At the r2SCAN meta-GGA level, a Zn atom (bonded to 5 O; 3.23 Å from the defect) at an O vacancy (charge 0; the missing O was bonded to 2 In and 1 Zn; nearest metals In at 1.6 Å, Zn at 1.6 Å, In at 2.1 Å, Zn at 2.9 Å and Zn at 3.2 Å) in amorphous ternary oxide containing indium and zinc in a mole ratio of 1 to 2 (remark: not checked against measurements; a learned potential made the glass; with the core hole its sign may differ) shows an initial-state Zn 1s binding energy relative to the average for zinc in the defect-free film of -0.06 eV and an initial-state Zn 1s core-level binding energy shift relative to the same atom in the defect-free structure of -0.04 eV.

According to HSE06 ΔSCF on r²SCAN geometries, an O atom (neighbours Ga at 1.82 Å (which has 4 O), Ga at 1.86 Å (4 O), In at 2.19 Å (5 O); 3.24 Å from the defect) at an O vacancy holding one H (charge -1; as H on metal; the missing O was bonded to 1 In, 1 Ga and 2 Zn; nearest metals Zn at 1.8 Å, Zn at 1.9 Å, Ga at 2.1 Å, In at 2.4 Å and In at 3.4 Å) in amorphous 2:3:1 indium-gallium-zinc oxide (remark: not checked against measurements; a learned potential made the glass; metals trap two of the electrons, and in HSE06 such forms are almost never as stable as charge +1; without the cell's charged background, about 0.2 eV higher per unit of positive charge) has an O 1s chemical shift in binding energy, referenced to the average of all O sites in the defect-free film of 0.26 eV.

At the r2SCAN meta-GGA level, an O atom (bonded to 2 In and 1 Ga; 3.20 Å from the defect) at an O vacancy holding one H (charge -1; as H on metal; the missing O was bonded to 2 In and 1 Ga; nearest metals In at 1.9 Å, In at 2.1 Å, Ga at 2.4 Å, Ga at 3.3 Å and Ga at 3.4 Å) in amorphous 3:2:1 indium-gallium-zinc oxide (remark: not checked against measurements; a learned potential made the glass; it may ionize in a larger cell; metals trap two of the electrons, and in HSE06 such forms are almost never as stable as charge +1; without the cell's charged background, about 0.2 eV higher per unit of positive charge; with the core hole its sign may differ) shows an initial-state O 1s binding energy relative to the average for oxygen in the defect-free film of -0.05 eV and an initial-state O 1s core-level binding energy shift relative to the same atom in the defect-free structure of -0.02 eV.

According to HSE06 on r²SCAN geometries, MgZnO<sub>2</sub> in space group Pmc2₁ doped to 1.3×10²¹ cm⁻³ with Hf on the Mg sublattice (6.25% of sites) (ordered alloy, neutral dopants in a periodic supercell, undoped r2SCAN lattice parameters, without SOC) (remark: this method missed its lab check) has a theoretical ΔE<sub>g</sub> (undoped host, same electron density, jellium background) of -0.300 eV, an optical bandgap increase of the undoped host with as many excess electrons in a homogeneous neutralizing background of 1.419 eV, an electron effective mass from the plasma frequency (undoped host in jellium, same n) of 0.548 m_e and an unscreened ω<sub>p</sub> of the jellium-compensated pristine host at equal electron concentration of 2.58 eV.